First-principles data

Task: estimate the r²SCAN+rVV10 result for a free-standing (100) slab of polar orthorhombic (Pca21) HfO2 with 6 cation layers (polar c axis, 1×2 surface cell (51 Å²), unpassivated, 2 Sc_Hf + 1 V_O per cell, Sc in the surface cation layer) (remark: not checked against measurements).
Answer: solution energy (taking up bixbyite Sc2O3 and giving off monoclinic HfO2) -0.043 eV per Sc and change on doping in the vacuum-level step (face near the dopants minus far face) -0.43 eV

Q: What does r²SCAN+rVV10 give for a free-standing (10-10) film of 6 cation layers cut from wurtzite (P63mc) GaN (2×1 cell, bare, doped with 1 Sc for Ga per 33 Å² cell, dopants in the second cation layer) (remark: not checked against measurements)?
A: The solution energy (taking up rock-salt ScN and giving off wurtzite GaN) is 1.039 eV per Sc and the change on doping in the vacuum-level step (face near the dopants minus far face) is -0.22 eV.

Q: What does LDA on r²SCAN+rVV10 geometries give for a free-standing ZrO2 slab (parent phase: monoclinic P21/c, orientation: (001), cation layers: 6) ((2×1) slab cell, clean, 2 Sc-for-Zr substitution and 1 V_O per 54 Å² surface unit cell, dopants at the slab centre) (remark: not checked against measurements; the doped film is only metastable; includes a rearrangement of a face)?
A: The solution energy (taking up bixbyite Sc2O3 and giving off monoclinic ZrO2) is 0.658 eV per Sc and the magnitude of the change on doping in the vacuum-level step is 0.23 eV.